{"formula": "SiO2 on (111) silicon", "case": "interstitial H (charge +1; 0.7 Å into the Si from the interface; nearest its centre are H at 0.0 Å, Si at 1.6 Å and Si at 1.6 Å) in a stack", "xc": "PBEsol on HSE06 geometries", "remark": "atoms' shifts narrowly missed their lab check; one small model of the interface", "average initial-state Si 2p BE shift due to the defect for 2 atoms 4.0 Å from its center [eV]": 0.41}
{"formula": "HfO2/SiO2 on Si(001)", "case": "O vacancy (charge 0; 2.7 Å into the amorphous SiO2 from the SiO2/HfO2 interface nearest the channel's upper face; nearest its centre are Si at 1.3 Å, Si at 1.4 Å and O at 2.2 Å) in a stack", "xc": "PBEsol on HSE06 geometries", "remark": "atoms' shifts narrowly missed their lab check; one small model of the interface", "initial-state shift in the 2p binding energy of one silicon atom caused by the defect centered 1.3 Å away [eV]": -0.08, "initial-state shift in the 2p binding energy of one silicon atom caused by the defect centered 1.4 Å away [eV]": -0.18, "initial-state shift in the 1s binding energy of one oxygen atom caused by the defect centered 2.2 Å away [eV]": 0.06, "average initial-state O 1s BE shift due to the defect for 2 atoms 2.4 Å from its center [eV]": 0.04, "initial-state shift in the 1s binding energy of one oxygen atom caused by the defect centered 2.5 Å away [eV]": 0.02, "defect-induced ΔEB(O 1s) (initial state, one atom 2.7 Å from the defect center, lower of 2 distinct values there) [eV]": -0.10}
{"formula": "Si4O5N2 on (001) silicon", "case": "interstitial H (charge +1; at the interface; nearest its centre are H at 0.0 Å, N at 1.0 Å and O at 1.7 Å) in a stack", "xc": "PBEsol on HSE06 geometries", "remark": "atoms' shifts narrowly missed their lab check; one small model of the interface", "initial-state shift in the 2p binding energy of one silicon atom caused by the defect centered 3.5 Å away [eV]": 0.37, "initial-state shift in the 2p binding energy of one silicon atom caused by the defect centered 3.6 Å away [eV]": 0.38, "defect-induced ΔEB(O 1s) (initial state, one atom 3.6 Å from the defect center, lower of 2 distinct values there) [eV]": 0.38, "initial-state contribution to the defect-induced O 1s binding-energy shift ΔEB of an individual atom 3.6 Å from the defect center (algebraically higher of 2 distinct shifts at that distance) [eV]": 0.82}
{"formula": "SiO2/4H-SiC (polar faces)", "case": "O dangling bond (backed by one Si) with F in place of the O (charge 0; 3.3 Å into the amorphous SiO2 from the interface at the Si face (0001) of 4H-SiC; nearest its centre are F at 0.0 Å, Si at 1.6 Å and O at 2.6 Å) in a stack", "xc": "PBEsol on HSE06 geometries", "remark": "atoms' shifts narrowly missed their lab check; one small model of the interface", "initial-state shift in the 2p binding energy of one silicon atom caused by the defect centered 3.3 Å away [eV]": -0.14, "initial-state shift in the 1s binding energy of one oxygen atom caused by the defect centered 3.4 Å away [eV]": -0.02, "initial-state shift in the 1s binding energy of one oxygen atom caused by the defect centered 3.5 Å away [eV]": 0.07, "initial-state shift in the 2p binding energy of one silicon atom caused by the defect centered 3.6 Å away [eV]": 0.16, "average initial-state O 1s BE shift due to the defect for 2 atoms 3.8 Å from its center [eV]": 0.10, "initial-state shift in the 1s binding energy of one oxygen atom caused by the defect centered 3.9 Å away [eV]": 0.13}